An O atom (neighbours Zn at 1.97 Å (which has 4 O), Zn at 1.99 Å (4 O), In at 2.16 Å (4 O), Zn at 2.24 Å (4 O); 4.4 Å from the defect) at an O vacancy holding one H (charge 0; as H on metal; the missing O was bonded to 1 In and 2 Ga; nearest metals Ga at 1.7 Å, Ga at 1.7 Å, Zn at 2.9 Å, In at 3.4 Å and Zn at 3.5 Å) in InGaZnO4 (amorphous, quench rate = 270 K/ps) was studied in r2SCAN (remark: not checked against measurements; a learned potential made the glass; this form is never the stable one in HSE06), where its A_iso(¹⁷O) equals -70.0 MHz, its smallest-magnitude ¹⁷O A-tensor principal component equals -52.0 MHz, its ¹⁷O HFC tensor principal value of intermediate magnitude equals -52.0 MHz and its principal ¹⁷O HFCC (largest in magnitude) equals -106 MHz.